Computed values

PBEsol gives rutile TiO2 with 1 Ta for Ti and 1 N for O in 16 formula units (lowest arrangement found, stress-free, space group Cm, the ideal rutile cell's axes a ≤ b) (remark: not checked against measurements; functionals disagree on how polar it is; the cell is polar, so this may be a frozen ferroelectric's response; undoped rutile TiO2 comes out much too soft; includes local shifts around the defects) a polarization estimated from nominal ionic charges of 6.6 μC/cm².

r2SCAN+rVV10 gives rutile TiO2 ((100) film strained 25% of the way to the lattice of SnO2, space group Pnn2, the ideal rutile cell's axes) (remark: not checked against measurements; functionals disagree on how polar it is; the cell is polar, so this may be a frozen ferroelectric's response; undoped rutile TiO2 comes out much too soft) a polarization estimated from nominal ionic charges of 14.2 μC/cm².

LDA predicts that perovskite SrTiO3 with 3 Ba for Sr in 4 formula units (lowest arrangement found, (110) film at -2% biaxial strain, space group Pmm2, pseudocubic axes a ≤ b) (remark: not checked against measurements; for one orientation of the dopants; the cell is polar, so this may be a frozen ferroelectric's response; omits the quantum motion that keeps real SrTiO3 non-polar; includes local shifts around the defects) has a polarization estimated from nominal ionic charges of 14.5 μC/cm².

r2SCAN+rVV10 gives perovskite CaTiO3 ((001) film clamped to the lattice of SrRuO3, space group Pmn21, pseudocubic axes a ≤ b) (remark: not checked against measurements; the cell is polar, so this may be a frozen ferroelectric's response) a polarization estimated from nominal ionic charges of 22.9 μC/cm².

PBEsol predicts that Sr-site co-substituted SrTiO$_3$ perovskite (1 La + 1 Li, 8-f.u. cell) (lowest arrangement found, stress-free, space group Amm2, pseudocubic axes a ≤ b ≤ c) (remark: not checked against measurements; the cell is polar, so this may be a frozen ferroelectric's response; omits the quantum motion that keeps real SrTiO3 non-polar; includes local shifts around the defects) has a polarization estimated from nominal ionic charges of 23.8 μC/cm².

PBEsol predicts that Ruddlesden-Popper Sr2TiO4 with 1 K for Sr and 1 Ta for Ti in 4 formula units (lowest arrangement found, stress-free, space group Pmm2, the ideal Ruddlesden-Popper cell's axes a ≤ b) (remark: not checked against measurements; the cell is polar, so this may be a frozen ferroelectric's response; includes local shifts around the defects) has a polarization estimated from nominal ionic charges of 2.8 μC/cm².

r2SCAN+rVV10 gives Zr-doped rutile TiO$_2$ (1 Zr replacing Ti in 16 formula units) (stress-free, space group Fmmm, the ideal rutile cell's axes a ≤ b) (remark: not checked against measurements; functionals disagree on whether it's polar; its symmetry isn't settled; undoped rutile TiO2 comes out much too soft; includes local shifts around the defects) a polarization estimated from nominal ionic charges of 0.0 μC/cm².

LDA gives perovskite SrTiO3 with 1 La for Sr and 1 Al for Ti in 4 formula units (lowest arrangement found, (001) film at +2% biaxial strain, space group P1, pseudocubic axes a ≤ b) (remark: not checked against measurements; functionals disagree on how polar it is; for one orientation of the dopants; the cell is polar, so this may be a frozen ferroelectric's response; its symmetry isn't settled; omits the quantum motion that keeps real SrTiO3 non-polar; includes local shifts around the defects) a polarization estimated from nominal ionic charges of 4.8 μC/cm².

r2SCAN+rVV10 predicts that rutile-type TiO$_2$ with 2 substitutional Al on the Ti sublattice and 1 vacancy on the O sublattice per 12-formula-unit cell (minimum-energy configuration among those sampled, fully optimized, Pm symmetry, axes as in undistorted rutile, ordered a ≤ b) (remark: not checked against measurements; the cell is polar, so this may be a frozen ferroelectric's response; undoped rutile TiO2 comes out much too soft; includes local shifts around the defects) has a polarization estimated from nominal ionic charges of 6.1 μC/cm².

r2SCAN+rVV10 gives perovskite-structured SrTiO$_3$ ((001) film clamped to the lattice of SrNbO3, space group Ima2, pseudocubic axes a ≤ b) (remark: not checked against measurements; the cell is polar, so this may be a frozen ferroelectric's response; omits the quantum motion that keeps real SrTiO3 non-polar) a polarization estimated from nominal ionic charges of 30.6 μC/cm².

r2SCAN+rVV10 gives rutile-type TiO$_2$ with 2 substitutional Y on the Ti sublattice and 1 vacancy on the O sublattice per 16-formula-unit cell (energetically most favorable arrangement found, stress-free (P1), referred to the ideal rutile cell with a ≤ b) (remark: not checked against measurements; the rutile cell is partly reconstructed; the rutile cell can't hold a distortion that may lower it; the cell is polar, so this may be a frozen ferroelectric's response; undoped rutile TiO2 comes out much too soft; includes local shifts around the defects) a polarization estimated from nominal ionic charges of 11.9 μC/cm².

r2SCAN+rVV10 predicts that Si-alloyed anatase TiO$_2$ with 1 Si on the Ti sublattice per 8 formula units ((001) film, -2% epitaxial strain, P$\bar{4}$2m phase, ideal anatase axes, a ≤ b) (remark: not checked against measurements; its symmetry isn't settled; includes local shifts around the defects) has a polarization estimated from nominal ionic charges of 0.0 μC/cm².

PBEsol gives erbium-doped TiO$_2$ anatase (2 Er in place of titanium and 1 vacant oxygen site in 16 formula units) (most stable of the configurations tested, unstressed, P1 space group, axes in the ideal anatase setting with a ≤ b) (remark: not checked against measurements; the anatase cell is probably only metastable; functionals disagree on whether it's polar; the cell is polar, so this may be a frozen ferroelectric's response; includes local shifts around the defects) a polarization estimated from nominal ionic charges of 2.8 μC/cm².

r2SCAN+rVV10 gives (Ga, Cl) co-doped rutile TiO$_2$ with 2 Ga replacing Ti and 2 Cl replacing O in 8 formula units (energetically most favorable arrangement found, stress-free monoclinic cell (Cm), referred to ideal rutile axes with a ≤ b) (remark: not checked against measurements; the cell is polar, so this may be a frozen ferroelectric's response; undoped rutile TiO2 comes out much too soft; includes local shifts around the defects) a polarization estimated from nominal ionic charges of 23.2 μC/cm².

r2SCAN+rVV10 predicts that rutile-type TiO$_2$ with 1 substitutional Mg on the Ti sublattice and 1 vacancy on the O sublattice per 8-formula-unit cell (most stable configuration found, (101)-oriented film pseudomorphic on SnO$_2$, P1 symmetry, axes of the ideal rutile cell) (remark: not checked against measurements; for one orientation of the dopants; the cell is polar, so this may be a frozen ferroelectric's response; undoped rutile TiO2 comes out much too soft; includes local shifts around the defects) has a polarization estimated from nominal ionic charges of 17.7 μC/cm².

LDA gives a (110)-stacked superlattice of perovskite-structured SrTiO$_3$ and CaZrO$_3$ (1 and 1 cation planes in turn, stress-free, space group Ccc2, pseudocubic axes a ≤ b) (remark: not checked against measurements; the cell is polar, so this may be a frozen ferroelectric's response; omits the quantum motion that keeps real SrTiO3 non-polar) a polarization estimated from nominal ionic charges of 27.4 μC/cm².